Calculated properties

HgTe2Zn in No. 160 was studied in DFT (PBE) (remark: doubtful: it includes the strain energy of another functional's geometry), where its formation energy from the elements equals -0.3 eV per atom. Fe3Mn in No. 65 was studied in AM05 (remark: doubtful: it includes the strain energy of another functional's geometry), where its formation energy from the elements equals 0.0 eV per atom.